| Compound | Space group | System | Functional | Result |
|---|---|---|---|---|
| Cd<sub>5</sub>HgS<sub>5</sub>Te | P3m1 | - | DFT-HSE06 | V/N 27 Å3/atom |
| CoNiSi | P6<sub>3</sub>/mmc | on the lattice of CoPdSi | revTPSS | magnetic moment 0.0 μB/atom |